DFT results

YSi₃N₅ (No. 19), electrons in the conduction band
functional: HSE06 + SOC
Seebeck coefficient at 300 K (doping 1e+18 per cm³): -671 μV/K
Seebeck coefficient at 300 K (doping 1e+19 per cm³): -474 μV/K
Seebeck coefficient at 300 K (doping 1e+20 per cm³): -287 μV/K
Seebeck coefficient at 300 K (doping 1e+21 per cm³): -130 μV/K

MoSeS (P-3m1), holes
functional: r2SCAN + SOC
remark: The undoped crystal's own electrons and holes change the coefficient by 10 μV/K or more up to 10¹⁹ per cm³ at 900 K, and the second set's often at heavier doping and lower temperature too. Those values hang on the gap, and on giving electrons and holes the same relaxation time. r2SCAN usually makes a gap too narrow. HSE06 gives these bands a gap of 1.26 eV
Seebeck coefficient at 300 K (doping 1e+18 per cm³): 496 μV/K
Seebeck coefficient at 300 K (doping 1e+19 per cm³): 300 μV/K
Seebeck coefficient at 300 K (doping 1e+20 per cm³): 124 μV/K
Seebeck coefficient at 300 K (doping 1e+21 per cm³): 17 μV/K

Ba₂HfO₄ (No. 55), p-type transport
functional: HSE06 + SOC
Seebeck coefficient at 300 K (doping 1e+18 per cm³): 686 μV/K
Seebeck coefficient at 300 K (doping 1e+19 per cm³): 489 μV/K
Seebeck coefficient at 300 K (doping 1e+20 per cm³): 300 μV/K
Seebeck coefficient at 300 K (doping 1e+21 per cm³): 138 μV/K

LaGaO₃ (lanthanum gallate) (No. 74), electrons in the conduction band
functional: HSE06 + SOC
Seebeck coefficient at 300 K (doping 1e+18 per cm³): -380 μV/K
Seebeck coefficient at 300 K (doping 1e+19 per cm³): -191 μV/K
Seebeck coefficient at 300 K (doping 1e+20 per cm³): -58 μV/K

BaMgGe (No. 129), electrons in the conduction band
functional: r2SCAN + SOC
remark: The undoped crystal's own electrons and holes change the coefficient by 10 μV/K or more up to 10²⁰ per cm³ at 300 K, up to 10²⁰ at 600 K and up to 10²⁰ at 900 K, and the second set's often at heavier doping and lower temperature too. Those values, of which some even have their sign reversed, hang on the overlap, and on giving electrons and holes the same relaxation time. r2SCAN can close a real gap. HSE06 gives these bands no gap
Seebeck coefficient at 300 K (doping 1e+18 per cm³): 14 μV/K
Seebeck coefficient at 300 K (doping 1e+19 per cm³): 14 μV/K
Seebeck coefficient at 300 K (doping 1e+20 per cm³): 11 μV/K
Seebeck coefficient at 300 K (doping 1e+21 per cm³): -18 μV/K

benitoite-type KCaP₃O₉, electrons in the conduction band
functional: r2SCAN + SOC
Seebeck coefficient at 300 K (doping 1e+18 per cm³): -414 μV/K
Seebeck coefficient at 300 K (doping 1e+19 per cm³): -222 μV/K
Seebeck coefficient at 300 K (doping 1e+20 per cm³): -73 μV/K

KTmS₂ (No. 166), p-type transport
functional: r2SCAN + SOC
Seebeck coefficient at 300 K (doping 1e+18 per cm³): 499 μV/K
Seebeck coefficient at 300 K (doping 1e+19 per cm³): 307 μV/K
Seebeck coefficient at 300 K (doping 1e+20 per cm³): 153 μV/K
Seebeck coefficient at 300 K (doping 1e+21 per cm³): 47 μV/K

GeSbS (Pnna), electrons
functional: HSE06 + SOC
Seebeck coefficient at 300 K (doping 1e+18 per cm³): -529 μV/K
Seebeck coefficient at 300 K (doping 1e+19 per cm³): -334 μV/K
Seebeck coefficient at 300 K (doping 1e+20 per cm³): -158 μV/K
Seebeck coefficient at 300 K (doping 1e+21 per cm³): -50 μV/K

BaCaAs₂ (No. 189), electrons in the conduction band
functional: r2SCAN + SOC
remark: The undoped crystal's own electrons and holes change the coefficient by 10 μV/K or more up to 10¹⁸ per cm³ at 300 K, up to 10¹⁹ at 600 K and up to 10²⁰ at 900 K, and the second set's often at heavier doping and lower temperature too. Those values hang on the gap, and on giving electrons and holes the same relaxation time. r2SCAN usually makes a gap too narrow. HSE06 gives these bands a gap of 0.46 eV
Seebeck coefficient at 300 K (doping 1e+18 per cm³): -376 μV/K
Seebeck coefficient at 300 K (doping 1e+19 per cm³): -332 μV/K
Seebeck coefficient at 300 K (doping 1e+20 per cm³): -169 μV/K
Seebeck coefficient at 300 K (doping 1e+21 per cm³): -14 μV/K

Na₂BeF₄ (sodium tetrafluoroberyllate) (No. 14), electrons in the conduction band
functional: HSE06 + SOC
Seebeck coefficient at 300 K (doping 1e+18 per cm³): -433 μV/K
Seebeck coefficient at 300 K (doping 1e+19 per cm³): -240 μV/K
Seebeck coefficient at 300 K (doping 1e+20 per cm³): -83 μV/K

SmSI-type hafnium nitride chloride, p-type transport
functional: HSE06 + SOC
Seebeck coefficient at 300 K (doping 1e+18 per cm³): 500 μV/K
Seebeck coefficient at 300 K (doping 1e+19 per cm³): 305 μV/K
Seebeck coefficient at 300 K (doping 1e+20 per cm³): 129 μV/K
Seebeck coefficient at 300 K (doping 1e+21 per cm³): 31 μV/K

BOS (No. 1), p-type transport
functional: r2SCAN + SOC
remark: The undoped crystal's own electrons and holes change the coefficient by 10 μV/K or more up to 10¹⁸ per cm³ at 900 K, and the second set's often at heavier doping and lower temperature too. Those values hang on the gap, and on giving electrons and holes the same relaxation time. r2SCAN usually makes a gap too narrow. HSE06 gives these bands a gap of 2.17 eV
Seebeck coefficient at 300 K (doping 1e+18 per cm³): 491 μV/K
Seebeck coefficient at 300 K (doping 1e+19 per cm³): 295 μV/K
Seebeck coefficient at 300 K (doping 1e+20 per cm³): 123 μV/K
Seebeck coefficient at 300 K (doping 1e+21 per cm³): 37 μV/K

AgHg₂InS₄ (No. 8), electrons in the conduction band
functional: HSE06 + SOC
Seebeck coefficient at 300 K (doping 1e+18 per cm³): -217 μV/K
Seebeck coefficient at 300 K (doping 1e+19 per cm³): -72 μV/K
Seebeck coefficient at 300 K (doping 1e+20 per cm³): -22 μV/K

Cd₃Te₂S (No. 156), p-type transport
functional: HSE06 + SOC
Seebeck coefficient at 300 K (doping 1e+18 per cm³): 393 μV/K
Seebeck coefficient at 300 K (doping 1e+19 per cm³): 206 μV/K
Seebeck coefficient at 300 K (doping 1e+20 per cm³): 58 μV/K
Seebeck coefficient at 300 K (doping 1e+21 per cm³): 34 μV/K

SrSF (No. 64), electrons in the conduction band
functional: HSE06 + SOC
Seebeck coefficient at 300 K (doping 1e+18 per cm³): -748 μV/K
Seebeck coefficient at 300 K (doping 1e+19 per cm³): -550 μV/K
Seebeck coefficient at 300 K (doping 1e+20 per cm³): -351 μV/K
Seebeck coefficient at 300 K (doping 1e+21 per cm³): -147 μV/K

LiH3As2O7 (C2/m), electrons
functional: r2SCAN + SOC
Seebeck coefficient at 300 K (doping 1e+18 per cm³): -416 μV/K
Seebeck coefficient at 300 K (doping 1e+19 per cm³): -224 μV/K
Seebeck coefficient at 300 K (doping 1e+20 per cm³): -75 μV/K